Crystal; Space group; Case; Functional; Remark; Result
(101)-oriented ordered Mg0.2Zn0.8Zr surface; P4/mmm; 13.0 Å thin film; BEEF-vdW; -; density of states N(E) averaged over approximately E_F ± 0.2 eV 0.852 states/eV per atom
SrRhGe3; I4mm; (100) surface, 6.6 Å film; r2SCAN+SOC; -; density of states N(E) averaged over approximately E_F ± 0.2 eV 0.478 states/eV per atom
TaNb4Se2S2; C2/m; -; HSE06; -; density of states N(E) averaged over approximately E_F ± 0.2 eV 0.368 states/eV per atom
TiNb3Ga2; -; (010)-cut slab, thickness: approx. 13 Å, indexing: ordered cell, substitution: Al for outermost Ga; LDA; -; density of states N(E) averaged over approximately E_F ± 0.2 eV 1.001 states/eV per atom
(10-10)-oriented Hf3Ti3Ge2Si surface; P-62m; 12.1 Å thin film; optB88-vdW; -; density of states N(E) averaged over approximately E_F ± 0.2 eV 0.914 states/eV per atom
(001)-oriented Ag2Te3 surface; Immm; 5.0 Å thin film; MS-B86bl; -; density of states N(E) averaged over approximately E_F ± 0.2 eV 0.818 states/eV per atom
BaCa4Zn; P4/mmm; (110) surface, 10.8 Å film; r2SCAN; doubtful; density of states N(E) averaged over approximately E_F ± 0.2 eV 1.212 states/eV per atom
SrMg2AuGa; I4mm; (100) surface, 6.6 Å film; HSEsol; -; density of states N(E) averaged over approximately E_F ± 0.2 eV 0.465 states/eV per atom
Pd8SnAs2; P-1; (100) surface, 8.9 Å film; PBEsol; -; density of states N(E) averaged over approximately E_F ± 0.2 eV 0.434 states/eV per atom
IrB3; P-6m2; (11-20) surface, 4.4 Å film; r2SCAN; -; density of states N(E) averaged over approximately E_F ± 0.2 eV 0.370 states/eV per atom
HfTaSi; -; (001)-cut slab, thickness: approx. 7 Å, indexing: ordered cell, substitution: Nb for outermost Hf; PBEsol; -; density of states N(E) averaged over approximately E_F ± 0.2 eV 0.574 states/eV per atom
Ca2Au2Al; -; (100)-cut slab, thickness: approx. 15 Å, indexing: ordered cell, substitution: Cu for outermost Au; PBEsol; -; density of states N(E) averaged over approximately E_F ± 0.2 eV 0.529 states/eV per atom
SrZn2Al5; Immm; -; PBEsol; -; "density of states N(E) averaged over approximately E_F ± 0.2 eV 0.283 states/eV per atom; Hill-averaged shear modulus G_H 40.22 GPa; E_VRH 100.1 GPa; ν (Hill average) 0.244; longitudinal wave speed c_L in a polycrystal 5.530 km s⁻¹; transverse acoustic velocity v_T in polycrystalline form 3.216 km s⁻¹"
(110)-oriented Pd8Si2P surface; C2/m; 7.7 Å thin film; PBEsol; -; density of states N(E) averaged over approximately E_F ± 0.2 eV 0.397 states/eV per atom
Ti3V; Cmcm; -; WC; -; density of states N(E) averaged over approximately E_F ± 0.2 eV 1.278 states/eV per atom
(11-20)-oriented NbTi2C3 surface; P-3m1; 9.2 Å thin film; LDA; -; density of states N(E) averaged over approximately E_F ± 0.2 eV 0.424 states/eV per atom
(100)-oriented Ca3Mg2Ga surface; Cmmm; 8.0 Å thin film; r2SCAN+SOC; -; density of states N(E) averaged over approximately E_F ± 0.2 eV 0.803 states/eV per atom
(100)-oriented FeTi2Si2 surface; P4/mbm; 12.0 Å thin film; rev-vdW-DF2; -; "density of states N(E) averaged over approximately E_F ± 0.2 eV 0.774 states/eV per atom; spin polarization around the Fermi energy -6.18 %; maximum site-projected spin moment 1.671 Bohr magnetons"
Zr3AlN; -; (110)-cut slab, thickness ~10 Å, In replacing the outermost Al atoms; PBEsol; -; density of states N(E) averaged over approximately E_F ± 0.2 eV 0.867 states/eV per atom
Ag3Te; I4/mmm; (100) surface, 6.4 Å film; HSE06; -; density of states N(E) averaged over approximately E_F ± 0.2 eV 0.150 states/eV per atom
(110)-oriented NiAu4Cu5 surface; P4/mmm; 6.2 Å thin film; PBEsol; -; density of states N(E) averaged over approximately E_F ± 0.2 eV 0.565 states/eV per atom
Sr2Ag6Sn; P-3m1; (10-10) surface, 10.3 Å film; r2SCAN; -; density of states N(E) averaged over approximately E_F ± 0.2 eV 0.423 states/eV per atom
(11-20)-oriented La2IrAg surface; R-3m; 8.4 Å thin film; r2SCAN+SOC; -; density of states N(E) averaged over approximately E_F ± 0.2 eV 0.531 states/eV per atom
CoNiCu3; I4mm; -; r2SCAN; -; "density of states N(E) averaged over approximately E_F ± 0.2 eV 0.565 states/eV per atom; spin polarization around the Fermi energy -47.97 %; maximum site-projected spin moment 1.979 Bohr magnetons"